Calculated properties

r2SCAN meta-GGA run on B1 Bi2 Ni6 in #225, +1% uniaxial deformation along [110], cell otherwise fixed finished: density of states within about 0.2 eV of the Fermi level = 0.800 states/eV per atom, energy relative to the unstrained cell = 0.600 meV/atom, uniaxial stress, positive in tension = 1.637 GPa
HSE06 hybrid DFT run on Hg1 Se3 Te3 Zn5 in #156, sheared by +6.75% between the [11-20] and [1-100] axes finished: mean distance to the nearest neighbour = 2.535 Å, shortest distance from Se to its first shell of neighbours = 2.466 Å, longest distance from Se to its first shell of neighbours = 2.660 Å
DFT (PBEsol) run on S2 V1 in #136 finished: density of states within about 0.2 eV of the Fermi level = 0.813 states/eV per atom
DFT (PBEsol) run on Cu1 Ge2 Mn1 Sr1 in #119, [001] axis strained uniaxially by +3% finished: net moment = 0.65 μB/atom